Calculated properties

Formula	Case	Method	Remark	Result
reduced-density amorphous InGaZnO4 (ρ = 5.53 g cm⁻³)	Ga atom (bonded to 5 O at 1.81 to 2.28 Å), pristine structure from quench run 7	LAK on r²SCAN geometries	such values missed their lab check; a learned potential made the glass	⁷¹Ga C_Q -16.9 MHz
amorphous Ga2O3	Ga atom (bonded to 4 O; 3.62 Å from the defect) at an O vacancy holding two H (charge +2; as one H on metal and a hydroxyl; the missing O was bonded to 3 Ga; nearest metals Ga at 1.8 Å, Ga at 1.8 Å, Ga at 2.6 Å, Ga at 3.1 Å and Ga at 3.5 Å)	HSE06 on r²SCAN geometries	such values missed their lab check; a learned potential made the glass	⁷¹Ga C_Q -13.9 MHz
amorphous In-Ga-Zn oxide (In:Ga:Zn = 1:3:2)	Ga atom (bonded to 4 O at 1.79 to 1.90 Å), defect-free, quenched sample 5	DFT (r2SCAN)	such values missed their lab check; a learned potential made the glass	⁷¹Ga C_Q -22.6 MHz; quadrupolar asymmetry 0.46